Simulation summary

Q: What does LDA give for Ni on the Al site (10-fold site) in Al3Zr2 (Fdd2) (site fraction 1/18)?
A: The density of states within about 0.4 eV of the Fermi level is 0.654 states/eV per atom.

Task: estimate the MS-B86bl result for P on the N site (5-fold site) in Nb4N5 (I4/m) (site fraction 1/20).
Answer: density of states within about 0.4 eV of the Fermi level 0.248 states/eV per atom

Task: estimate the r2SCAN result for Cl on the O site (site 1 of 6) in monoclinic IrBaO3 (C2/m) (site fraction 1/18).
Answer: density of states within about 0.4 eV of the Fermi level 0.403 states/eV per atom, spin polarisation near the Fermi level -17.48 %, net spin moment of the cell 2.755 μB and largest spin moment on one atom 0.589 μB

Task: estimate the HISS result for Co3Fe (Pm-3m).
Answer: density of states within about 0.4 eV of the Fermi level 0.406 states/eV per atom, spin polarisation near the Fermi level -51.98 % and largest spin moment on one atom 3.595 μB

Task: estimate the HSE06 result for Pb2CdSnTe4 (P4mm).
Answer: density of states within about 0.4 eV of the Fermi level 0.060 states/eV per atom

Q: What does optB88-vdW give for Fe3C-type Pt3Si?
A: The density of states within about 0.4 eV of the Fermi level is 0.325 states/eV per atom.

Task: estimate the HSE06+D3(BJ) result for MoTa3S7Se (R3m).
Answer: density of states within about 0.4 eV of the Fermi level 0.422 states/eV per atom

Q: What does PBEsol give for Sn2Al3CoZr3 (P31m)?
A: The density of states within about 0.4 eV of the Fermi level is 0.595 states/eV per atom, the spin polarisation near the Fermi level is -0.90 % and the largest spin moment on one atom is 0.633 μB.